Au₄CuGa₂ (Pbam, orthorhombic), neutral Ga_Cu, cell size N_atoms = 28
functional: HSE06
density of states within about 0.4 eV of the Fermi level: 0.232 states/eV per atom

ScAlGe(100) surface (P4/nmm, tetragonal), 11.6 Å thick film
functional: HSE06
remark: doubtful: it includes the strain energy of another functional's geometry
surface energy: 1.19 J/m2

ordered AlP₀.₇₅As₀.₂₅ (P3m1, trigonal)
functional: PBEsol
remark: without LO-TO splitting
top optical phonon: 451 cm-1

Hf₂Si (I4/mcm, tetragonal), Ni_Hf, 25% Ni substitution
functional: PBEsol
density of states within about 0.4 eV of the Fermi level: 0.683 states/eV per atom